## Li3Mn2SnAs in P4mm
hybrid DFT (HSE06) results
calculated minimum direct band gap: 1.07 eV
ρ: 4.22 g/cc

## Sb3Ti4 in I-43d
DFT (PBE) results
modulus of rigidity: 59 GPa
Young modulus: 148 GPa

## As2KNaPd in Cmcm
DFT (r2SCAN) results
heat of formation: -0.61 eV atom⁻¹

## TlCuTiF7 in P21
r²SCAN+U results
magnetization M: 0.00 Bohr magnetons per atom